Simulation summary

GW (G0W0 from PBE) gives AlBNP (space group P3m1) a calculated Eg (direct) of 2.331 eV.